crystal, space group, functional, result
HfCrSb4, Cm, r²SCAN, stiffness matrix element C44 56.6 GPa; stiffness matrix element C55 27.2 GPa; stiffness matrix element C66 35.5 GPa; stiffness matrix element C15 1.8 GPa; stiffness matrix element C25 -8.5 GPa; stiffness matrix element C35 -1.7 GPa
barium manganese titanium oxide (BaMn3Ti18O38), P-1, r2SCAN+U, onset of opposite-spin states below the top of the valence band 1.95 eV; absolute difference between majority- and minority-spin CBM energies 0.11 eV